When Pd₉Mn₇ [I4/mmm] is calculated with PBEsol+DMFT, the maximum long-time d-shell magnetic moment in the paramagnetic phase is 4.029 Bohr magnetons and the largest equal-time local magnetic moment of any d shell is 4.108 Bohr magnetons.
When MnTe₅F [P-1] is calculated with PBEsol+DMFT, the maximum long-time d-shell magnetic moment in the paramagnetic phase is 4.410 Bohr magnetons and the largest equal-time local magnetic moment of any d shell is 4.466 Bohr magnetons.
We ran PBEsol+DMFT on MoFePb₂O₆ [P4/mmm] and found that its maximum long-time d-shell magnetic moment in the paramagnetic phase is 4.605 Bohr magnetons and its largest equal-time local magnetic moment of any d shell is 4.649 Bohr magnetons.
We ran PBEsol+DMFT on CoCu₇ [I4/mmm] and found that its maximum long-time d-shell magnetic moment in the paramagnetic phase is 1.158 Bohr magnetons, its largest equal-time local magnetic moment of any d shell is 1.653 Bohr magnetons and its quasiparticle mass enhancement factor m*/m_b is 2.978.
We ran PBEsol+DMFT on GaNiIrSc [P6₃mc] and found that its maximum long-time d-shell magnetic moment in the paramagnetic phase is 0.064 Bohr magnetons, its largest equal-time local magnetic moment of any d shell is 0.993 Bohr magnetons and its quasiparticle mass enhancement factor m*/m_b is 1.108.
We ran PBEsol+DMFT on Cu₂AgO₄ [Imma] and found that its maximum long-time d-shell magnetic moment in the paramagnetic phase is 0.284 Bohr magnetons, its largest equal-time local magnetic moment of any d shell is 0.848 Bohr magnetons and its quasiparticle mass enhancement factor m*/m_b is 1.784.
When TiNiO₃ [R-3] (R-3 order with 62% unlike pairs) is calculated with PBEsol+DMFT (remark: not the ground state), the maximum long-time d-shell magnetic moment in the paramagnetic phase is 1.854 Bohr magnetons and the largest equal-time local magnetic moment of any d shell is 1.898 Bohr magnetons.
When CuCaO₂ [Cmmm] (+0.5% uniaxial strain along [001]) is calculated with PBEsol+DMFT, the maximum long-time d-shell magnetic moment in the paramagnetic phase is 0.780 Bohr magnetons and the largest equal-time local magnetic moment of any d shell is 0.915 Bohr magnetons.
When CuPt₉Cr₂ [I4/mmm] (I4/mmm order with 56% unlike pairs) is calculated with PBEsol+DMFT, the maximum long-time d-shell magnetic moment in the paramagnetic phase is 3.399 Bohr magnetons and the largest equal-time local magnetic moment of any d shell is 3.670 Bohr magnetons.
When MoTaC₂ [P-6m2] (+4.5% shear strain between [0001] and [11-20]) is calculated with PBEsol+DMFT, the maximum long-time d-shell magnetic moment in the paramagnetic phase is 0.086 Bohr magnetons, the largest equal-time local magnetic moment of any d shell is 1.706 Bohr magnetons and the quasiparticle mass enhancement factor m*/m_b is 1.024.
When Al₃PtRu₂ [P4/mmm] is calculated with PBEsol+DMFT, the maximum long-time d-shell magnetic moment in the paramagnetic phase is 0.034 Bohr magnetons, the largest equal-time local magnetic moment of any d shell is 1.357 Bohr magnetons and the quasiparticle mass enhancement factor m*/m_b is 1.097.
When Ti₆Si₂BC [C2/m] (-1% biaxial strain in the (001) plane) is calculated with PBEsol+DMFT, the maximum long-time d-shell magnetic moment in the paramagnetic phase is 0.114 Bohr magnetons, the largest equal-time local magnetic moment of any d shell is 1.603 Bohr magnetons and the quasiparticle mass enhancement factor m*/m_b is 1.142.
We ran PBEsol+DMFT on Ru₃Ta [Pm-3m] (on the lattice of VRu3) and found that its maximum long-time d-shell magnetic moment in the paramagnetic phase is 0.122 Bohr magnetons, its largest equal-time local magnetic moment of any d shell is 1.527 Bohr magnetons and its quasiparticle mass enhancement factor m*/m_b is 1.167.
When NiPtFe₃Mn [Pmm2] (at 7.5 GPa) is calculated with PBEsol+DMFT, the maximum long-time d-shell magnetic moment in the paramagnetic phase is 1.839 Bohr magnetons, the largest equal-time local magnetic moment of any d shell is 2.399 Bohr magnetons and the quasiparticle mass enhancement factor m*/m_b is 3.015.
When MoP₂ [Pa-3] is calculated with PBEsol+DMFT, the maximum long-time d-shell magnetic moment in the paramagnetic phase is 2.006 Bohr magnetons and the largest equal-time local magnetic moment of any d shell is 2.550 Bohr magnetons.
We ran PBEsol+DMFT on Mo₂NbSe₄Te₂ [P3m1] and found that its maximum long-time d-shell magnetic moment in the paramagnetic phase is 0.279 Bohr magnetons, its largest equal-time local magnetic moment of any d shell is 1.770 Bohr magnetons and its quasiparticle mass enhancement factor m*/m_b is 1.133.
When Sc2MnCuSi4 [Amm2] is calculated with PBEsol+DMFT, the maximum long-time d-shell magnetic moment in the paramagnetic phase is 0.440 Bohr magnetons, the largest equal-time local magnetic moment of any d shell is 1.910 Bohr magnetons and the quasiparticle mass enhancement factor m*/m_b is 1.241.
When CoRh₂ [C2/m] (-1.5% uniaxial strain along [010]) is calculated with PBEsol+DMFT, the maximum long-time d-shell magnetic moment in the paramagnetic phase is 0.926 Bohr magnetons, the largest equal-time local magnetic moment of any d shell is 1.720 Bohr magnetons and the quasiparticle mass enhancement factor m*/m_b is 1.840.
We ran PBEsol+DMFT on TiO [F-43m] and found that its maximum long-time d-shell magnetic moment in the paramagnetic phase is 0.350 Bohr magnetons, its largest equal-time local magnetic moment of any d shell is 1.517 Bohr magnetons and its quasiparticle mass enhancement factor m*/m_b is 1.418.
We ran PBEsol+DMFT on AuTi₄AsO₂ [P-6m2] and found that its maximum long-time d-shell magnetic moment in the paramagnetic phase is 0.148 Bohr magnetons, its largest equal-time local magnetic moment of any d shell is 1.599 Bohr magnetons and its quasiparticle mass enhancement factor m*/m_b is 1.240.
We ran PBEsol+DMFT on IrCoSb₂O₈ [P-1] (-1.5% biaxial strain in the (010) plane) and found that its maximum long-time d-shell magnetic moment in the paramagnetic phase is 0.142 Bohr magnetons, its largest equal-time local magnetic moment of any d shell is 1.234 Bohr magnetons and its quasiparticle mass enhancement factor m*/m_b is 1.071.
We ran PBEsol+DMFT on AlMoOF₂ [P4/mmm] (on the lattice of MoInOF2) and found that its maximum long-time d-shell magnetic moment in the paramagnetic phase is 1.503 Bohr magnetons, its largest equal-time local magnetic moment of any d shell is 2.043 Bohr magnetons and its quasiparticle mass enhancement factor m*/m_b is 3.127.
We ran PBEsol+DMFT on Ta3CrAl2C2 [P3m1] (+1% biaxial strain in the (0001) plane) and found that its maximum long-time d-shell magnetic moment in the paramagnetic phase is 0.404 Bohr magnetons, its largest equal-time local magnetic moment of any d shell is 2.002 Bohr magnetons and its quasiparticle mass enhancement factor m*/m_b is 1.191.
When RuBaPF [P4/nmm] (+2% uniaxial strain along [100]) is calculated with PBEsol+DMFT, the maximum long-time d-shell magnetic moment in the paramagnetic phase is 0.066 Bohr magnetons, the largest equal-time local magnetic moment of any d shell is 1.424 Bohr magnetons and the quasiparticle mass enhancement factor m*/m_b is 1.098.
When CuAg₂F₄ [Cmce] (-0.5% biaxial strain in the (001) plane) is calculated with PBEsol+DMFT, the maximum long-time d-shell magnetic moment in the paramagnetic phase is 0.938 Bohr magnetons and the largest equal-time local magnetic moment of any d shell is 0.981 Bohr magnetons.
When V₂CrCN₂ [Fmmm] (+1% biaxial strain in the (001) plane) is calculated with PBEsol+DMFT, the maximum long-time d-shell magnetic moment in the paramagnetic phase is 0.937 Bohr magnetons, the largest equal-time local magnetic moment of any d shell is 2.080 Bohr magnetons and the quasiparticle mass enhancement factor m*/m_b is 1.771.
We ran PBEsol+DMFT on VNi2Ge [I4/mmm] and found that its maximum long-time d-shell magnetic moment in the paramagnetic phase is 0.726 Bohr magnetons, its largest equal-time local magnetic moment of any d shell is 1.984 Bohr magnetons and its quasiparticle mass enhancement factor m*/m_b is 1.613.
When Cs2LiCrH6 [P-3m1] is calculated with PBEsol+DMFT, the maximum long-time d-shell magnetic moment in the paramagnetic phase is 3.286 Bohr magnetons and the largest equal-time local magnetic moment of any d shell is 3.464 Bohr magnetons.
We ran PBEsol+DMFT on Na2MnSiSe4 [P-4] (+1% biaxial strain in the (100) plane) and found that its maximum long-time d-shell magnetic moment in the paramagnetic phase is 4.758 Bohr magnetons and its largest equal-time local magnetic moment of any d shell is 4.784 Bohr magnetons.
We ran PBEsol+DMFT on Pd₅S₅O₃ [Cm] and found that its maximum long-time d-shell magnetic moment in the paramagnetic phase is 0.156 Bohr magnetons, its largest equal-time local magnetic moment of any d shell is 1.102 Bohr magnetons and its quasiparticle mass enhancement factor m*/m_b is 1.109.
We ran PBEsol+DMFT on MnLiC₂O₆ [R-3] and found that its maximum long-time d-shell magnetic moment in the paramagnetic phase is 3.899 Bohr magnetons and its largest equal-time local magnetic moment of any d shell is 3.969 Bohr magnetons.
We ran PBEsol+DMFT on Ir3Co [I4/mmm] (-1% uniaxial strain along [001]) and found that its maximum long-time d-shell magnetic moment in the paramagnetic phase is 0.492 Bohr magnetons, its largest equal-time local magnetic moment of any d shell is 1.563 Bohr magnetons and its quasiparticle mass enhancement factor m*/m_b is 1.339.